Crystal	System	Method	Remark	Result
atomic F adsorbed on Ru(0001) precovered with 13.8 Zn per nm²	1.02 nm² cell	rev-vdW-DF2	the surface itself rearranges	shortest F-Zn distance (adsorbate F, surface Zn) 1.97 angstrom
WF$_{6}$ on hydroxyl-covered wurtzite ZnO(0001), bridging OH density 5.6 nm⁻²	undissociated, 0.92 molecules/nm²	r2SCAN+rVV10	the slab has an unscreened polarization field; a bond of the surface opens	shortest adsorbate–surface F–Zn distance 2.04 angstrom; shortest adsorbate–surface W–O distance 1.76 angstrom; length of the shortest O-H···F H-bond, measured from the surface H atom to the acceptor 1.68 angstrom; largest W-F bond length change upon adsorption 0.264 angstrom